We ran GGA-PBEsol on Na substituting for Bi (site 2 of 2) in rhombohedral BaBiO3 (space group R-3) (1 in 8) and found that its ΔE_sub is 0.28 eV.
When Zr3Fe2Au(101) surface (space group #123) (d_slab = 5.9 Å) is calculated with GGA-PBEsol (remark: doubtful), the largest local spin magnetic moment μ_spin is 0.752 Bohr magnetons.
We ran DFT-LDA on substitutional iridium on the tin site (Ir_{Sn}) in NaCl-type stannous telluride (1/16 substitution) (remark: doubtful) and found that its net μ_spin per cell is 1 Bohr magnetons and its largest local spin magnetic moment μ_spin is 0.250 Bohr magnetons.
We ran DFT-LDA on Ni substituting for Ge (site 1 of 2) in Pd2Ge (space group P31m) (1 in 9) (remark: doubtful: it includes the strain energy of another functional's geometry) and found that its ΔE_sub is 2.71 eV.
We ran AK13 on Li17CoO18 (space group #5) (intermediate defect pair) and found that its net μ_spin per cell is 4.001 Bohr magnetons and its largest local spin magnetic moment μ_spin is 1.112 Bohr magnetons.
When substitutional tantalum on the calcium site (Ta_{Ca}) in CaIn2Bi2 (space group #194) (1/6 substitution) is calculated with mBEEF (remark: doubtful: it includes the strain energy of another functional's geometry), the ΔE_sub is 5.04 eV.
When neutral antisite ruthenium on the germanium sublattice (Ru_{Ge}) in LaNiRuGe2 (space group #119) (25-atom host supercell, chemical potentials taken from the elemental phases) is calculated with GGA-PBEsol, the ΔE_f is 1.98 eV.
We ran rev-vdW-DF2 on substitutional bismuth on the tellurium site (Bi_{Te}) in Mo2ReS5Te (space group #8) (1/4 substitution) and found that its electronic DOS in a window of about ±0.4 eV centered on the Fermi energy is 0.281 states/eV per atom.